Simulation summary

We ran ωB97X-D3(BJ) on gaseous InMe3(PH3) (name: trimethyl(phosphine)indium) and found that its E_ZPE is 3.606 eV.

When Ga substituting for one Mo atom 0.7 Å beneath the stepped Mo(321) surface is calculated with RPBE on rescaled rev-vdW-DF2 geometries (remark: the same calculation in rev-vdW-DF2 missed its lab check on pure metals), the energy change on replacing one molybdenum atom with gallium drawn from gaseous GaH₃ less 3/2 H₂, the removed atom going to solid molybdenum is -2.34 eV and the energy of the impurity at this site relative to the same kind of site 4.0 Å deep (negative means more stable here) is -1.18 eV.

When a 6-atom W cluster on fluorinated α-Al2O3(0001), with 15.3 bridging F per nm² (lowest form found, unreacted with the surface) is calculated with r2SCAN+rVV10 (remark: this method missed its lab check; rests on an intact structure that is metastable against reacting with the surface; the program warned about an electronic state), the energy cost of splitting off one atom as an isolated adatom is 5.75 eV.

When a Ga atom (bonded to 4 O at 1.83 to 1.86 Å) in amorphous InGaZnO₄ (a-InGaZnO₄) (no defects, quench #5) is calculated with r²SCAN (remark: such values missed their lab check; a learned potential made the glass), the ⁷¹Ga quadrupolar coupling constant C_Q is -9.0 MHz and the asymmetry ηQ of the quadrupole coupling tensor is 0.81.

When the gas-phase ion-pair formation e⁻ + InH2(iPr) → InH(iPr)⁺ + H⁻ + e⁻ is calculated with CCSD(T)//ωB97X-D3(BJ) (remark: not checked against measurements), the thermodynamic threshold energy at 0 K is 8.32 eV.

We ran r2SCAN+rVV10 on hexafluorobutadiene adsorbed on fluorinated monoclinic ZrO2(-111), with 18.0 F per nm² (coverage 0.75 per nm², intact) (remark: the surface is metastable, as it has a lower form) and found that its surface distortion energy is 0.10 eV, its adsorbate strain energy (distortion/interaction analysis) is 0.03 eV, its interaction energy of adsorbate and substrate frozen in their adsorbed geometries is -0.79 eV and its Ec^nl contribution to E_ads is -0.41 eV.

When adsorbed HF on Al-terminated Al₃Ti(110) is calculated with rev-vdW-DF2, the ΔE_ZPE,ads is 0.01 eV, the net atoms-in-molecules (AIM) charge of the adsorbate is -0.11 e, the ΔWF on adsorption, 1.4 nm² per adsorbate is 0.39 eV and the highest harmonic vibrational frequency of the adsorbate is 3535 cm⁻¹.

We ran r2SCAN+rVV10 on the reaction O-H* + Hf(MeCp)2Me2 → O-Hf(MeCp)2Me* + CH4 (Hf(MeCp)2Me2 = dimethylbis(methylcyclopentadienyl)hafnium) at a full inhibitor layer of bis(dimethylamino)dimethylsilane (bound by SiMe2(NMe2)2 + H* → SiC4H12N* + C2H7N; 1.7 per nm²), less one molecule per cell, on amorphous HfO2 with 6.7 OH per nm² (1.19 nm² cell) (remark: one patch of a glass that a learned potential made) and found that its length of the reacting H–C bond in the transition-state structure is 1.35 Å, its length of the reacting Hf–O bond in the transition-state structure is 2.78 Å, its length of the reacting O–H bond in the transition-state structure is 1.28 Å and its length of the reacting Hf–C bond in the transition-state structure is 2.44 Å.

We ran HISS on the B_Si–Vac_C center in 4H-CSi (hexagonal C site plus cubic (k) Si site, M(q = 0) = 1 μ_B, M(q = -1) = 0 μ_B) (remark: such values missed their lab check) and found that its relaxation energy in charge state 0, from the equilibrium geometry of charge state -1 is 0.58 eV, its Huang–Rhys factor for lattice relaxation after the charge-state change -1 → 0, evaluated in charge state 0 is 15, its effective vibrational quantum ħΩ at charge 0 along the generalized coordinate Q between charge states 0 and -1 is 35 meV, its relaxation energy in charge state -1, from the equilibrium geometry of charge state 0 is 0.42 eV, its Huang–Rhys factor for lattice relaxation after the charge-state change 0 → -1, evaluated in charge state -1 is 10 and its effective vibrational quantum ħΩ at charge -1 along the generalized coordinate Q between charge states 0 and -1 is 36 meV.

When BBB(ads) → B2(ads) + B(ads) on Al-terminated Al₃Ta(110) is calculated with rev-vdW-DF2 (remark: not checked against measurements), the ΔE_rxn (species adsorbed separately) is 0.98 eV.

When an isolated Ir adatom on strained Cu(110) (in-plane εxx = εyy = −1.5%) is calculated with transition-state theory on RPBE with r2SCAN+rVV10's prefactor (remark: not checked against measurements; the adatom is metastable, as it's lower once it enters or rearranges the surface; the prefactor is assumed, and may be tenfold off), the per-path rate constant for adatom exchange with a surface atom at 25 °C is 3.8e+09 s⁻¹, the per-path rate constant for adatom exchange with a surface atom at 100 °C is 1.5e+10 s⁻¹, the per-path rate constant for adatom exchange with a surface atom at 250 °C is 7.6e+10 s⁻¹ and the per-path rate constant for adatom exchange with a surface atom at 400 °C is 1.8e+11 s⁻¹.

When Ca_Si in beta-N₄Si₃ (-2 charge state, 1 × 10²⁰ defects per cm³, excluding scattering by free carriers, isotropic average) is calculated with PBEsol (partly with r2SCAN force constants) + T-matrix and Boltzmann transport (remark: the same calculation in r2SCAN missed its lab check on dopants that give free carriers; the defect's scattering is probably a little low; this method makes the pure crystal's conductivity far too high), the κL (300 K, boundary MFP 20 nm) is 14.5 W/mK, the κL (300 K, boundary MFP 100 nm) is 23.4 W/mK and the κL (300 K, boundary MFP 1000 nm) is 32.9 W/mK.